Relaxed structures from a DFT study of Zr on B's site at the coherent twin boundary on (111) in BP (F-43m); a rotation twin

They can include metastable forms, forms that only their symmetry keeps from distorting, and reference structures, such as a clean host or a free molecule. Many lattices were held, and may come from another functional. Learned potentials proposed many of the starting structures, and made any amorphous part.

A periodic cell with the fault and a point defect at one site (167 B, 168 P and 1 Zr atoms, charge +1), relaxed in r2SCAN:
336
Lattice="9.6139 -5.5506 0 0 11.1011 0 0 0 36.678" pbc="T T T"
Zr 0.002 0.829 0.275
P 6.417 -0.022 1.944
P 4.815 2.755 1.944
P 0.002 5.532 1.943
P 3.2 5.528 1.944
P 4.801 8.306 1.944
P 7.991 -2.813 1.951
P 3.222 -0.02 1.955
P 1.625 2.738 1.951
P 8.006 2.747 1.957
P 6.395 5.531 1.955
P 1.611 8.297 1.957
P 0.002 10.944 2.394
B 4.818 -0.951 2.61
B 8.022 -0.948 2.602
B 3.222 1.821 2.611
B 6.411 1.821 2.612
B 1.595 4.603 2.602
B 4.799 4.599 2.61
B 0.002 7.38 2.611
B 3.206 7.372 2.613
B 6.394 7.372 2.611
B 0.001 1.819 2.677
B 7.932 4.547 2.708
B 1.686 10.098 2.708
P 4.814 -0.954 4.581
P 8.015 -0.955 4.574
P 0.001 1.834 4.619
P 3.21 1.823 4.579
P 6.406 1.82 4.581
P 1.601 4.595 4.574
P 4.802 4.596 4.581
P 7.966 4.572 4.646
P 0.001 7.372 4.576
P 3.21 7.37 4.581
P 6.406 7.373 4.579
P 1.651 10.123 4.646
B 6.415 -1.878 5.23
B 1.615 0.894 5.243
B 4.809 0.894 5.233
B 8.012 0.897 5.227
B 0.001 3.682 5.246
B 3.202 3.673 5.23
B 1.604 6.448 5.227
B 4.807 6.444 5.233
B 8.002 6.445 5.243
B 0.001 9.216 5.245
B 6.38 3.655 5.272
B 3.237 9.206 5.273
P 6.413 -1.875 7.194
P 1.607 0.901 7.202
P 4.807 0.899 7.196
P 8.012 0.899 7.191
P 0.001 3.681 7.202
P 3.204 3.675 7.194
P 6.395 3.666 7.217
P 1.604 6.449 7.191
P 4.809 6.449 7.196
P 8.01 6.452 7.202
P 0.001 9.222 7.203
P 3.222 9.217 7.217
B 8.013 -2.797 7.85
B 6.411 -0.025 7.846
B 0.001 5.53 7.849
B 3.206 5.526 7.846
B 0.002 11.076 7.847
B 3.21 -0.028 7.852
B 4.799 2.746 7.86
B 8.009 2.748 7.85
B 1.603 2.753 7.85
B 6.407 5.523 7.852
B 1.608 8.298 7.85
B 4.818 8.296 7.86
P 8.013 -2.794 9.833
P 3.207 -0.02 9.835
P 6.411 -0.02 9.831
P 1.604 2.757 9.833
P 4.803 2.753 9.838
P 8.012 2.754 9.833
P 0.001 5.533 9.832
P 3.206 5.531 9.831
P 6.41 5.53 9.834
P 1.605 8.304 9.833
P 4.813 8.304 9.838
P 0.002 11.081 9.832
B 6.412 -1.868 10.49
B 1.604 0.906 10.487
B 4.808 0.905 10.49
B 8.012 0.906 10.487
B 0.001 3.683 10.487
B 3.204 3.682 10.49
B 6.409 3.68 10.488
B 1.604 6.456 10.487
B 4.808 6.455 10.49
B 8.013 6.457 10.487
B 0.001 9.231 10.486
B 3.208 9.231 10.488
P 6.412 -1.864 12.446
P 1.604 0.911 12.444
P 4.809 0.91 12.446
P 8.013 0.911 12.444
P 0.002 3.687 12.444
P 3.205 3.687 12.446
P 6.41 3.686 12.444
P 1.604 6.461 12.444
P 4.808 6.46 12.446
P 8.013 6.462 12.444
P 0.002 9.237 12.443
P 3.207 9.236 12.445
B 4.809 -0.939 13.095
B 8.013 -0.938 13.095
B 0.001 1.837 13.093
B 3.206 1.837 13.094
B 6.411 1.836 13.094
B 1.603 4.612 13.095
B 4.808 4.612 13.095
B 8.013 4.612 13.093
B 0.001 7.387 13.093
B 3.206 7.387 13.094
B 6.411 7.387 13.094
B 1.604 10.162 13.093
P 4.809 -0.934 15.053
P 8.013 -0.934 15.053
P 0.002 1.842 15.053
P 3.206 1.842 15.053
P 6.411 1.842 15.053
P 1.604 4.617 15.053
P 4.809 4.617 15.054
P 8.013 4.617 15.052
P 0.002 7.392 15.053
P 3.206 7.392 15.053
P 6.411 7.392 15.053
P 1.604 10.167 15.053
B 8.013 -2.783 15.703
B 3.206 -0.008 15.703
B 6.411 -0.008 15.703
B 1.604 2.767 15.703
B 4.808 2.767 15.703
B 8.013 2.768 15.703
B 0.002 5.543 15.704
B 3.206 5.543 15.703
B 6.411 5.543 15.703
B 1.604 8.318 15.703
B 4.808 8.318 15.703
B 0.002 11.093 15.703
P 8.013 -2.778 17.662
P 3.206 -0.003 17.662
P 6.411 -0.003 17.662
P 1.604 2.772 17.662
P 4.809 2.772 17.662
P 8.013 2.772 17.662
P 0.002 5.547 17.662
P 3.206 5.547 17.662
P 6.411 5.547 17.662
P 1.604 8.323 17.662
P 4.809 8.323 17.662
P 0.002 11.098 17.662
B 6.411 -1.853 18.313
B 1.604 0.923 18.313
B 4.808 0.923 18.313
B 8.013 0.923 18.313
B 0.001 3.698 18.313
B 3.206 3.698 18.313
B 6.411 3.698 18.313
B 1.604 6.473 18.313
B 4.808 6.473 18.313
B 8.013 6.473 18.313
B 0.002 9.249 18.313
B 3.206 9.249 18.313
P 8.013 -4.623 20.272
P 3.206 -1.848 20.272
P 6.411 -1.848 20.271
P 1.604 0.927 20.272
P 4.808 0.927 20.272
P 8.013 0.927 20.271
P 0.002 3.703 20.272
P 3.206 3.703 20.272
P 6.411 3.703 20.272
P 1.604 6.478 20.271
P 4.809 6.478 20.272
P 0.002 9.253 20.271
B 6.411 -3.697 20.922
B 1.604 -0.922 20.922
B 4.808 -0.922 20.922
B 8.013 -0.922 20.922
B 0.001 1.853 20.923
B 3.206 1.853 20.922
B 6.411 1.853 20.922
B 1.604 4.628 20.922
B 4.808 4.629 20.922
B 8.013 4.629 20.922
B 0.001 7.404 20.921
B 3.206 7.404 20.922
P 6.411 -3.692 22.88
P 1.604 -0.918 22.881
P 4.808 -0.917 22.881
P 8.013 -0.917 22.881
P 0.002 1.858 22.881
P 3.206 1.858 22.88
P 6.411 1.858 22.88
P 1.604 4.633 22.881
P 4.809 4.633 22.881
P 8.013 4.633 22.881
P 0.002 7.408 22.879
P 3.206 7.408 22.88
B 4.808 -2.767 23.531
B 8.013 -2.767 23.532
B 0.001 0.008 23.532
B 3.206 0.009 23.531
B 6.411 0.008 23.531
B 1.604 2.784 23.532
B 4.809 2.784 23.531
B 8.014 2.783 23.531
B 0.002 5.559 23.532
B 3.206 5.559 23.531
B 6.411 5.56 23.531
B 1.603 8.334 23.531
P 4.808 -2.762 25.488
P 8.013 -2.762 25.489
P 0.002 0.013 25.49
P 3.206 0.014 25.487
P 6.411 0.013 25.488
P 1.604 2.789 25.489
P 4.809 2.789 25.488
P 8.014 2.788 25.487
P 0.002 5.564 25.489
P 3.206 5.564 25.488
P 6.411 5.565 25.487
P 1.603 8.338 25.487
B 8.013 -4.611 26.142
B 3.203 -1.836 26.137
B 6.41 -1.836 26.141
B 1.604 0.94 26.143
B 4.809 0.939 26.141
B 8.013 0.939 26.143
B 0.002 3.716 26.142
B 3.207 3.715 26.141
B 6.414 3.715 26.137
B 1.604 6.489 26.143
B 4.808 6.489 26.141
B 0.002 9.265 26.142
P 8.013 -4.606 28.125
P 3.201 -1.83 28.116
P 6.408 -1.831 28.123
P 1.604 0.945 28.125
P 4.811 0.945 28.122
P 8.014 0.943 28.125
P 0.001 3.722 28.124
P 3.208 3.72 28.123
P 6.416 3.721 28.116
P 1.603 6.494 28.125
P 4.806 6.495 28.122
P 0.001 9.269 28.124
B 4.799 -2.751 28.77
B 8.013 -2.753 28.78
B 0.002 0.019 28.783
B 3.207 0.019 28.778
B 6.411 0.019 28.784
B 1.604 2.797 28.78
B 4.818 2.799 28.77
B 8.014 2.794 28.781
B 0.002 5.572 28.787
B 3.206 5.57 28.784
B 6.41 5.57 28.778
B 1.603 8.344 28.781
P 4.791 -2.745 30.718
P 8.009 -2.748 30.734
P 0.002 0.019 30.74
P 3.21 0.025 30.732
P 6.411 0.023 30.742
P 1.608 2.803 30.734
P 4.826 2.806 30.718
P 8.015 2.796 30.738
P 0.002 5.577 30.747
P 3.206 5.573 30.742
P 6.407 5.576 30.732
P 1.602 8.346 30.738
B 6.384 -3.663 31.35
B 1.608 -0.906 31.388
B 4.807 -0.901 31.392
B 8.014 -0.9 31.398
B 0.002 1.874 31.384
B 3.233 1.888 31.351
B 6.416 1.873 31.395
B 4.81 4.649 31.392
B 8.009 4.645 31.388
B 1.603 4.65 31.398
B 0.002 7.429 31.405
B 3.201 7.423 31.395
P 6.368 -3.655 33.287
P 1.611 -0.911 33.346
P 0.001 1.876 33.342
P 3.248 1.895 33.287
P 8.006 4.64 33.346
P 4.806 -0.901 33.356
P 8.012 -0.897 33.361
P 6.42 1.871 33.36
P 4.81 4.649 33.356
P 1.605 4.654 33.361
P 0.001 7.442 33.374
P 3.197 7.422 33.36
B 7.956 -4.587 33.89
B 1.66 0.963 33.891
B 3.209 -1.832 34.021
B 6.407 -1.825 34.008
B 4.822 0.946 34.013
B 8.022 0.953 34.029
B 0.002 3.718 34.003
B 3.21 3.726 34.008
B 6.408 3.718 34.021
B 1.595 6.504 34.029
B 4.795 6.497 34.013
B 0.002 9.301 34.046
P 2.005 1.031 35.771
P 7.612 6.581 35.771
P 3.213 -1.852 35.989
P 6.39 -1.81 35.981
P 4.882 0.934 35.991
P 8.036 0.952 35.997
P 0.002 3.704 35.961
P 3.227 3.74 35.981
P 6.404 3.699 35.989
P 1.581 6.502 35.997
P 4.734 6.484 35.992
P 0.002 9.367 36.033
B 7.957 -2.749 36.622
B 1.661 2.801 36.622
B 4.804 -2.773 36.654
B 3.335 -0.024 36.659
B 6.453 0.024 36.653
B 4.813 2.778 36.654
B 8.028 2.813 36.665
B 6.282 5.527 36.659
B 0.001 5.558 36.658
B 3.163 5.574 36.653
B 1.589 8.364 36.665

A periodic cell with the fault and a point defect at one site (167 B, 168 P and 1 Zr atoms, charge +1), relaxed in r2SCAN:
336
Lattice="9.6139 -5.5506 0 0 11.1011 0 0 0 36.678" pbc="T T T"
Zr 8.896 5.136 0.276
P 4.82 -2.759 1.946
P 6.424 0.016 1.946
P 4.822 2.784 1.945
P 0.02 5.553 1.946
P 3.226 5.555 1.946
P 8.02 -2.752 1.957
P 3.232 0.007 1.959
P 1.623 2.795 1.959
P 8.054 2.774 1.952
P 6.43 5.587 1.952
P 1.627 8.321 1.957
P 0.135 0.078 2.396
B 6.426 -3.672 2.613
B 4.832 -0.911 2.614
B 8.029 -0.905 2.612
B 3.222 1.86 2.613
B 6.424 1.869 2.604
B 1.627 4.64 2.614
B 4.831 4.628 2.604
B 0.033 7.4 2.613
B 3.231 7.405 2.612
B 1.711 -0.958 2.71
B 0.026 1.96 2.71
B 8.039 4.641 2.678
P 6.431 -3.684 4.581
P 1.672 -0.94 4.648
P 4.835 -0.914 4.583
P 8.034 -0.906 4.583
P 0.023 1.917 4.648
P 3.229 1.864 4.578
P 6.434 1.867 4.576
P 1.627 4.644 4.583
P 4.834 4.638 4.576
P 8.026 4.633 4.621
P 0.026 7.41 4.581
P 3.233 7.41 4.583
B 8.033 -4.601 5.245
B 6.436 -1.834 5.235
B 1.633 0.942 5.247
B 4.832 0.938 5.229
B 8.034 0.942 5.232
B 3.229 3.714 5.229
B 6.425 3.709 5.248
B 1.63 6.49 5.235
B 4.833 6.486 5.232
B 0.033 9.256 5.245
B 3.259 -1.854 5.275
B 0.024 3.749 5.274
P 8.031 -4.611 7.204
P 3.243 -1.847 7.219
P 6.433 -1.838 7.198
P 1.628 0.939 7.204
P 4.831 0.938 7.193
P 8.033 0.939 7.196
P 0.023 3.731 7.219
P 3.228 3.714 7.193
P 6.427 3.71 7.204
P 1.626 6.489 7.198
P 4.831 6.486 7.196
P 0.023 9.26 7.204
B 0.022 0.012 7.849
B 6.432 0.013 7.847
B 3.227 5.562 7.847
B 4.839 -2.769 7.861
B 8.035 -2.759 7.854
B 3.231 0.01 7.852
B 1.626 2.792 7.852
B 4.826 2.786 7.851
B 8.031 2.786 7.852
B 0.022 5.574 7.861
B 6.429 5.561 7.852
B 1.629 8.336 7.854
P 4.83 -2.768 9.84
P 8.03 -2.764 9.836
P 0.019 0.01 9.833
P 3.225 0.01 9.835
P 6.428 0.01 9.833
P 1.622 2.787 9.835
P 4.824 2.784 9.834
P 8.029 2.785 9.835
P 0.018 5.566 9.84
P 3.223 5.56 9.833
P 6.427 5.56 9.835
P 1.622 8.335 9.836
B 8.029 -4.616 10.488
B 3.225 -1.842 10.489
B 6.429 -1.84 10.492
B 1.621 0.935 10.488
B 4.826 0.934 10.489
B 8.028 0.935 10.491
B 0.018 3.712 10.489
B 3.223 3.71 10.489
B 6.426 3.709 10.489
B 1.622 6.486 10.492
B 4.825 6.483 10.491
B 0.018 9.26 10.488
P 8.026 -4.618 12.445
P 3.22 -1.843 12.446
P 6.425 -1.842 12.447
P 1.617 0.933 12.445
P 4.822 0.933 12.446
P 8.025 0.933 12.447
P 0.015 3.708 12.446
P 3.219 3.708 12.446
P 6.423 3.708 12.446
P 1.618 6.484 12.447
P 4.821 6.482 12.447
P 0.014 9.259 12.446
B 6.423 -3.694 13.095
B 1.616 -0.918 13.095
B 4.821 -0.918 13.096
B 8.026 -0.918 13.096
B 0.014 1.857 13.095
B 3.218 1.857 13.095
B 6.423 1.857 13.097
B 1.616 4.633 13.096
B 4.821 4.632 13.096
B 8.025 4.632 13.095
B 0.014 7.408 13.095
B 3.219 7.408 13.097
P 6.419 -3.695 15.054
P 1.612 -0.92 15.054
P 4.817 -0.92 15.055
P 8.022 -0.92 15.055
P 0.01 1.855 15.054
P 3.215 1.855 15.054
P 6.419 1.855 15.055
P 1.613 4.631 15.055
P 4.817 4.63 15.055
P 8.022 4.63 15.054
P 0.01 7.406 15.054
P 3.215 7.406 15.055
B 4.816 -2.771 15.705
B 8.021 -2.771 15.704
B 0.009 0.004 15.704
B 3.214 0.005 15.704
B 6.419 0.004 15.705
B 1.611 2.78 15.704
B 4.816 2.78 15.705
B 8.021 2.78 15.705
B 0.009 5.555 15.705
B 3.214 5.555 15.705
B 6.418 5.555 15.705
B 1.611 8.33 15.704
P 4.812 -2.773 17.664
P 8.017 -2.773 17.663
P 0.006 0.002 17.663
P 3.21 0.002 17.663
P 6.415 0.002 17.663
P 1.608 2.778 17.663
P 4.812 2.777 17.664
P 8.017 2.778 17.663
P 0.006 5.553 17.663
P 3.21 5.553 17.663
P 6.415 5.553 17.663
P 1.608 8.328 17.663
B 8.016 -4.624 18.314
B 3.209 -1.848 18.314
B 6.414 -1.848 18.314
B 1.607 0.927 18.314
B 4.811 0.927 18.314
B 8.016 0.927 18.314
B 0.005 3.702 18.314
B 3.209 3.702 18.314
B 6.414 3.702 18.314
B 1.607 6.478 18.314
B 4.812 6.477 18.314
B 0.005 9.253 18.314
P 8.012 -4.626 20.272
P 3.205 -1.851 20.273
P 6.41 -1.851 20.272
P 1.603 0.925 20.272
P 4.808 0.924 20.272
P 8.012 0.925 20.272
P 0.001 3.7 20.272
P 3.205 3.7 20.272
P 6.41 3.7 20.272
P 1.603 6.475 20.272
P 4.808 6.475 20.272
P 0.001 9.25 20.272
B 4.807 -0.926 20.923
B 8.011 -0.926 20.923
B 0 1.849 20.923
B 3.204 1.849 20.923
B 6.409 1.849 20.923
B 1.602 4.624 20.923
B 4.807 4.624 20.923
B 8.011 4.624 20.923
B -0.001 7.4 20.923
B 3.204 7.4 20.923
B 6.409 7.399 20.923
B 1.602 10.175 20.923
P 9.61 -3.704 22.882
P 4.803 -0.928 22.881
P 8.007 -0.929 22.882
P 3.2 1.847 22.881
P 6.405 1.847 22.882
P 9.609 1.847 22.881
P 1.598 4.622 22.881
P 4.803 4.622 22.882
P 8.007 4.622 22.882
P 3.2 7.397 22.882
P 6.405 7.397 22.881
P 1.598 10.173 22.882
B 8.006 -2.78 23.532
B 3.199 -0.003 23.532
B 6.404 -0.004 23.533
B 9.608 -0.004 23.532
B 1.598 2.771 23.532
B 4.801 2.771 23.533
B 8.006 2.771 23.533
B 3.199 5.546 23.532
B 6.404 5.546 23.533
B 9.608 5.547 23.533
B 1.596 8.322 23.532
B 4.802 8.322 23.532
P 8.001 -2.782 25.489
P 3.195 -0.005 25.489
P 6.399 -0.006 25.49
P 9.604 -0.007 25.489
P 1.594 2.768 25.489
P 4.797 2.769 25.49
P 8.001 2.769 25.491
P 3.195 5.544 25.49
P 6.399 5.544 25.491
P 9.604 5.544 25.491
P 1.592 8.32 25.489
P 4.797 8.32 25.489
B 6.398 -1.856 26.142
B 9.604 -1.86 26.139
B 1.592 0.918 26.143
B 4.796 0.919 26.144
B 8.001 0.918 26.143
B 3.194 3.694 26.144
B 6.397 3.693 26.144
B 9.602 3.694 26.144
B 1.592 6.469 26.142
B 4.796 6.469 26.143
B 8 6.468 26.144
B 3.192 9.246 26.139
P 6.392 -1.858 28.124
P 9.599 -1.865 28.117
P 1.588 0.916 28.126
P 4.792 0.916 28.127
P 7.996 0.913 28.124
P 3.19 3.691 28.127
P 6.391 3.689 28.125
P 9.597 3.691 28.126
P 1.587 6.464 28.124
P 4.789 6.468 28.124
P 7.995 6.466 28.126
P 3.185 9.245 28.117
B 7.995 -2.784 28.779
B 3.189 -0.008 28.783
B 6.393 -0.009 28.785
B 9.599 -0.02 28.771
B 1.588 2.765 28.783
B 4.789 2.765 28.789
B 7.993 2.764 28.781
B 3.189 5.541 28.785
B 6.391 5.539 28.781
B 9.598 5.541 28.784
B 1.587 8.315 28.779
B 4.782 8.322 28.771
P 7.987 -2.785 30.733
P 3.186 -0.009 30.739
P 6.389 -0.011 30.743
P 9.596 -0.031 30.72
P 1.586 2.763 30.739
P 4.784 2.762 30.749
P 7.99 2.757 30.735
P 3.185 5.539 30.743
P 6.383 5.54 30.735
P 9.597 5.541 30.741
P 1.582 8.309 30.733
P 4.772 8.325 30.72
B 9.595 -3.707 31.389
B 4.784 -0.932 31.396
B 7.992 -0.939 31.393
B 3.18 1.836 31.407
B 6.387 1.838 31.399
B 9.594 1.808 31.352
B 1.585 4.61 31.396
B 4.785 4.612 31.399
B 7.991 4.613 31.385
B 3.183 7.39 31.393
B 6.363 7.405 31.352
B 1.587 10.163 31.389
P 9.597 -3.702 33.348
P 9.595 1.79 33.288
P 7.989 4.612 33.343
P 6.348 7.415 33.288
P 1.592 10.162 33.348
P 4.783 -0.928 33.361
P 7.991 -0.939 33.358
P 3.167 1.829 33.376
P 6.384 1.835 33.363
P 1.588 4.606 33.361
P 4.781 4.611 33.362
P 3.182 7.39 33.358
B 9.609 3.631 33.892
B 7.949 6.505 33.892
B 9.596 -1.857 34.023
B 6.383 -1.85 34.014
B 1.558 0.899 34.048
B 4.777 0.918 34.03
B 7.991 0.909 34.009
B 3.184 3.678 34.03
B 6.394 3.691 34.005
B 1.59 6.453 34.014
B 4.782 6.466 34.009
B 3.19 9.239 34.022
P 7.718 -4.331 35.772
P 0.108 8.85 35.773
P 6.364 -1.791 35.993
P 9.611 -1.845 35.991
P 1.501 0.866 36.035
P 4.772 0.931 35.998
P 7.987 0.886 35.983
P 3.192 3.667 35.998
P 6.406 3.698 35.963
P 1.631 6.406 35.993
P 4.761 6.473 35.983
P 3.208 9.245 35.991
B 8.017 2.712 36.623
B 6.358 5.586 36.623
B 4.802 -2.773 36.656
B 7.967 -2.652 36.661
B 3.164 -0.006 36.667
B 6.366 0.025 36.655
B 1.576 2.743 36.667
B 4.8 2.771 36.66
B 0 5.545 36.656
B 3.205 5.501 36.655
B 1.687 8.225 36.661

A periodic cell with the fault and a point defect at one site (167 B, 168 P and 1 Zr atoms, charge +1), relaxed in r2SCAN:
336
Lattice="9.6139 -5.5506 0 0 11.1011 0 0 0 36.678" pbc="T T T"
B 7.957 -2.655 0.011
B 3.335 -0.013 0.011
B 6.41 0 -0.004
B 7.934 2.669 0.011
B 1.656 2.895 0.011
B 6.279 5.537 0.011
B 1.679 8.219 0.011
P 0 -0.001 1.833
P 4.804 -2.774 1.957
P 8.004 -2.762 1.96
P 3.22 -0.001 1.96
P 6.409 0 1.959
P 1.609 2.788 1.96
P 4.809 2.777 1.957
P 8.003 2.762 1.96
P 0 5.547 1.957
P 6.394 5.55 1.96
P 3.204 5.55 1.958
P 1.61 8.313 1.96
B 6.405 -3.698 2.605
B 1.595 -0.921 2.565
B 4.813 -0.927 2.615
B 8.01 -0.919 2.615
B 0 1.841 2.565
B 6.404 1.846 2.615
B 3.209 1.852 2.605
B 1.604 4.631 2.615
B 4.801 4.624 2.614
B 8.019 4.629 2.565
B 0 7.396 2.605
B 3.209 7.396 2.615
P 1.6 -0.924 4.542
P 0 1.846 4.541
P 8.015 4.626 4.541
P 6.409 -3.701 4.567
P 4.809 -0.927 4.573
P 8.012 -0.924 4.573
P 3.205 1.85 4.567
P 6.407 1.849 4.573
P 1.602 4.627 4.573
P 4.805 4.623 4.573
P 0 7.4 4.567
P 3.206 7.399 4.573
B 8.015 -4.628 5.204
B 6.41 -1.851 5.221
B 3.202 -1.849 5.213
B 1.6 0.923 5.204
B 4.806 0.924 5.221
B 8.012 0.926 5.221
B 0 3.695 5.212
B 3.204 3.699 5.221
B 6.413 3.702 5.212
B 1.602 6.476 5.221
B 4.808 6.474 5.221
B 0 9.254 5.204
P 8.014 -4.628 7.17
P 6.41 -1.852 7.18
P 3.203 -1.85 7.175
P 1.601 0.923 7.17
P 4.807 0.924 7.18
P 8.013 0.925 7.18
P 0.001 3.697 7.175
P 3.205 3.699 7.18
P 6.412 3.701 7.175
P 1.602 6.476 7.18
P 4.808 6.475 7.18
P 0.001 9.252 7.17
B 4.806 -2.775 7.83
B 8.013 -2.778 7.829
B 0.001 -0.001 7.827
B 3.203 0 7.829
B 6.41 -0.001 7.832
B 1.603 2.772 7.829
B 4.809 2.775 7.83
B 8.014 2.776 7.829
B 0.001 5.548 7.83
B 3.205 5.55 7.832
B 6.412 5.55 7.829
B 1.602 8.327 7.829
P 4.807 -2.775 9.816
P 8.013 -2.777 9.815
P 0.001 -0.001 9.814
P 3.205 0 9.815
P 6.41 -0.001 9.817
P 1.603 2.774 9.815
P 4.809 2.775 9.816
P 8.014 2.775 9.815
P 0.001 5.549 9.816
P 3.206 5.55 9.816
P 6.412 5.55 9.815
P 1.603 8.326 9.815
B 8.013 -4.627 10.472
B 3.205 -1.85 10.472
B 6.411 -1.851 10.472
B 1.603 0.924 10.472
B 4.808 0.925 10.473
B 8.013 0.925 10.472
B 0.001 3.699 10.472
B 3.206 3.7 10.472
B 6.411 3.7 10.472
B 1.603 6.475 10.472
B 4.808 6.475 10.472
B 0.001 9.251 10.472
P 8.013 -4.626 12.432
P 3.206 -1.851 12.432
P 6.411 -1.851 12.432
P 1.604 0.925 12.432
P 4.808 0.925 12.432
P 8.013 0.925 12.432
P 0.002 3.699 12.432
P 3.206 3.7 12.432
P 6.411 3.7 12.432
P 1.604 6.475 12.432
P 4.809 6.475 12.432
P 0.002 9.251 12.432
B 6.411 -3.701 13.084
B 1.604 -0.926 13.084
B 4.809 -0.926 13.084
B 8.013 -0.926 13.084
B 0.002 1.849 13.084
B 3.206 1.85 13.084
B 6.411 1.85 13.084
B 1.604 4.625 13.084
B 4.809 4.625 13.084
B 8.013 4.625 13.085
B 0.002 7.4 13.084
B 3.206 7.4 13.084
P 6.411 -3.701 15.046
P 1.604 -0.926 15.046
P 4.809 -0.926 15.046
P 8.013 -0.926 15.046
P 0.002 1.85 15.046
P 3.206 1.85 15.046
P 6.411 1.85 15.046
P 1.604 4.625 15.046
P 4.809 4.625 15.046
P 8.014 4.625 15.046
P 0.002 7.4 15.046
P 3.206 7.4 15.046
B 4.809 -2.776 15.699
B 8.013 -2.776 15.699
B 0.002 -0.001 15.699
B 3.206 -0.001 15.699
B 6.411 -0.001 15.699
B 1.604 2.775 15.699
B 4.809 2.775 15.699
B 8.013 2.775 15.699
B 0.002 5.55 15.699
B 3.206 5.55 15.699
B 6.411 5.55 15.699
B 1.604 8.325 15.699
P 4.808 -2.775 17.661
P 8.013 -2.775 17.661
P 0.002 0 17.661
P 3.206 0 17.661
P 6.411 0 17.661
P 1.604 2.775 17.661
P 4.808 2.775 17.661
P 8.013 2.775 17.661
P 0.001 5.55 17.661
P 3.206 5.551 17.661
P 6.411 5.55 17.661
P 1.604 8.326 17.661
B 8.013 -4.626 18.314
B 3.206 -1.851 18.314
B 6.411 -1.851 18.314
B 1.604 0.925 18.314
B 4.808 0.925 18.314
B 8.013 0.925 18.314
B 0.001 3.7 18.314
B 3.206 3.7 18.314
B 6.411 3.7 18.314
B 1.604 6.475 18.314
B 4.808 6.475 18.314
B 0.001 9.251 18.314
P 8.013 -4.626 20.275
P 3.206 -1.85 20.276
P 6.41 -1.85 20.276
P 1.604 0.925 20.276
P 4.808 0.925 20.276
P 8.013 0.925 20.276
P 0.001 3.7 20.276
P 3.206 3.7 20.276
P 6.41 3.7 20.276
P 1.604 6.476 20.276
P 4.808 6.476 20.276
P 0.001 9.251 20.276
B 6.41 -3.7 20.929
B 1.603 -0.925 20.929
B 4.808 -0.925 20.93
B 8.013 -0.925 20.93
B 0.001 1.85 20.929
B 3.206 1.85 20.929
B 6.41 1.85 20.93
B 1.603 4.625 20.93
B 4.808 4.625 20.929
B 8.013 4.625 20.929
B 0.001 7.401 20.929
B 3.206 7.401 20.93
P 6.41 -3.7 22.891
P 1.603 -0.925 22.891
P 4.808 -0.925 22.891
P 8.013 -0.925 22.891
P 0.001 1.85 22.891
P 3.206 1.85 22.891
P 6.41 1.85 22.891
P 1.603 4.626 22.891
P 4.808 4.626 22.891
P 8.012 4.626 22.891
P 0.001 7.401 22.891
P 3.206 7.401 22.891
B 4.808 -2.775 23.545
B 8.012 -2.775 23.544
B 0.001 0 23.545
B 3.205 0 23.545
B 6.41 0 23.545
B 1.603 2.775 23.544
B 4.808 2.775 23.545
B 8.013 2.775 23.545
B 0.001 5.551 23.545
B 3.206 5.551 23.545
B 6.41 5.551 23.544
B 1.603 8.326 23.545
P 4.808 -2.775 25.506
P 8.013 -2.775 25.505
P 0.001 0 25.505
P 3.205 0.001 25.505
P 6.41 0 25.506
P 1.603 2.775 25.505
P 4.807 2.776 25.506
P 8.013 2.776 25.505
P 0.001 5.551 25.506
P 3.205 5.551 25.506
P 6.41 5.551 25.505
P 1.603 8.327 25.505
B 8.013 -4.625 26.161
B 6.411 -1.85 26.161
B 3.205 -1.849 26.159
B 1.603 0.925 26.162
B 4.807 0.925 26.161
B 8.012 0.926 26.161
B 0.001 3.7 26.159
B 3.204 3.701 26.161
B 6.411 3.701 26.159
B 1.603 6.477 26.161
B 4.808 6.476 26.161
B 0.001 9.252 26.161
P 8.013 -4.626 28.146
P 6.41 -1.85 28.147
P 3.204 -1.849 28.143
P 1.602 0.925 28.147
P 4.807 0.925 28.146
P 8.012 0.926 28.146
P 0.001 3.699 28.143
P 3.205 3.701 28.146
P 6.412 3.702 28.143
P 1.603 6.477 28.146
P 4.808 6.476 28.146
P 0 9.252 28.147
B 4.804 -2.773 28.801
B 8.014 -2.776 28.806
B 0.001 0.001 28.809
B 3.203 -0.001 28.807
B 6.41 0 28.806
B 1.601 2.774 28.807
B 4.811 2.778 28.801
B 8.012 2.778 28.807
B 0.001 5.547 28.801
B 3.205 5.551 28.806
B 6.412 5.55 28.806
B 1.603 8.329 28.807
P 4.799 -2.77 30.755
P 8.009 -2.775 30.766
P 0 0 30.771
P 3.207 0.003 30.767
P 6.41 0 30.763
P 1.606 2.775 30.767
P 4.816 2.78 30.755
P 8.014 2.773 30.767
P 0 5.541 30.755
P 3.205 5.551 30.763
P 6.408 5.553 30.766
P 1.601 8.324 30.767
B 6.397 -3.693 31.407
B 1.598 -0.922 31.427
B 4.806 -0.923 31.419
B 8.012 -0.927 31.419
B 0 1.845 31.426
B 3.218 1.858 31.406
B 6.412 1.851 31.419
B 1.603 4.623 31.419
B 4.809 4.627 31.419
B 8.017 4.629 31.426
B 0.001 7.386 31.407
B 3.203 7.402 31.419
P 6.376 -3.681 33.356
P 1.623 -0.938 33.403
P 4.809 -0.92 33.379
P 8.007 -0.926 33.379
P 6.413 1.847 33.379
P -0.001 1.875 33.402
P 3.238 1.87 33.356
P 1.607 4.624 33.379
P 4.806 4.631 33.379
P 7.99 4.614 33.402
P 0 7.362 33.357
P 3.201 7.397 33.379
B 7.949 -4.589 34.028
B 6.403 -1.839 34.043
B 4.82 0.926 34.043
B 8.006 0.914 34.043
B 1.665 0.962 34.027
B 3.212 3.712 34.043
B 1.609 6.464 34.042
B 4.794 6.477 34.043
B -0.001 9.179 34.028
B 3.219 -1.858 34.05
B 0 3.717 34.051
B 6.395 3.693 34.051
Zr 0 0 35.782
P 7.606 -4.391 35.985
P 3.213 -1.855 36.008
P 6.366 -1.794 36.01
P 4.877 0.934 36.01
P 7.985 0.86 36.01
P 2.009 1.16 35.983
P 0 3.71 36.008
P 6.401 3.695 36.008
P 3.247 3.756 36.01
P 1.629 6.41 36.01
P 4.738 6.485 36.01
P -0.001 8.783 35.984
B 4.803 -2.773 36.67
B 4.811 2.778 36.67
B 0 5.545 36.671
B 3.205 5.551 36.674
